Calculated properties

LDA run on Pb4MgS4Se [Imm2], (100) face, film 6.1 angstroms in thickness finished: surface formation energy = 0.86 J/m^2